α-Al2O3 (space group R-3c), Si on Al's site next to interstitial H, charge -1, spin 1/2, about C3 symmetry, nucleus: O with 1 Si at 1.80 Å and 3 Al at 1.87 to 1.96 Å, 1.8 Å from the atom with the most spin, mean of 3 alike
functional: DD-PBE0 on HSE06 geometries
isotropic hyperfine parameter a for ¹⁷O: -99.5 MHz
anisotropic part b of the ¹⁷O hyperfine interaction (A∥ = a_iso + 2b): -11.0 MHz
quadrupolar coupling constant χ of oxygen-17: 2.62 MHz
Voronoi atomic spin population ρ: 0.070 electrons

F-adsorbed Al(110) (θ = 26.7 F/nm², initially adsorbate-free surface), reaction F(g) → F(surface), 0.90 nm² cell
functional: r²SCAN+rVV10
remark: this method missed its lab check; a rebuilt layer, which a real surface needn't reach
average reaction energy from zero to this coverage: -5.83 eV